HSE06 predicts that a native Si interstitial neighboring a substitutional Zn impurity in diamond cubic Si (net spin 0 μB at charge +2 and 1 μB at charge +1) (remark: it has rearranged away from the named sites; such values missed their lab check) has an emission width at 0 K (electron capture at charge +2) of 0.04 eV and an emission width at 0 K (hole capture at charge +1) of 0.05 eV.
HSE06 predicts that C on the O site in m-ZrO2 (on the O site with 4 Zr neighbours at a mean 2.21 Å, net spin 1 μB at charge -1 and 0 μB at charge -2) (remark: one charge is never the lowest (negative U); the host also self-traps holes; such values missed their lab check) has an emission width at 0 K (hole capture at charge -2) of 0.52 eV.
DD-r2SCAN gives N on As's site next to interstitial H in zinc-blende GaAs in F-43m (net spin 1 μB at charge 0 and 0 μB at charge -1, in a metastable form at charge -1) (remark: one charge would lose its carrier to a band; such values missed their lab check) an emission width at 0 K (hole capture at charge -1) of 0.18 eV.
HISS predicts that F on the N site neighboring As on the N site in wurtzite GaN (net spin 1 μB at charge +1 and 0 μB at charge 0) (remark: one charge is never the lowest (negative U); such values missed their lab check) has an emission width at 0 K (hole capture at charge 0) of 0.45 eV.
r2SCAN gives Sb on the N site in wurtzite AlN (net spin 1 μB at charge +1 and 0 μB at charge 0) (remark: such values missed their lab check) an emission width at 0 K (electron capture at charge +1) of 0.50 eV.
DD-r2SCAN predicts that a H interstitial defect neighboring In on the Zn site in wurtzite ZnO (net spin 1 μB at charge +1 and 0 μB at charge 0, in a metastable form at charge 0) (remark: one charge is never the lowest (negative U); the pair isn't bound at some charges; such values missed their lab check) has an emission width at 0 K (hole capture at charge 0) of 0.42 eV.
HSE06 gives As on Si's site next to a vacancy of Si in 4H-SiC in P63mc (on the hexagonal site of Si and the quasi-cubic site of Si, net spin 3 μB at charge 0 and 2 μB at charge -1, in a metastable form at charge -1) (remark: the same atoms are lower as another defect; the spin is unsure; such values missed their lab check) an emission width at 0 K (electron capture at charge 0) of 0.31 eV and an emission width at 0 K (hole capture at charge -1) of 0.36 eV.
r2SCAN gives antisite N on the B sublattice in h-BN (net spin 0 μB at charge +2 and 1 μB at charge +1) (remark: one charge would lose its carrier to a band; such values missed their lab check) an emission width at 0 K (electron capture at charge +2) of 0.58 eV.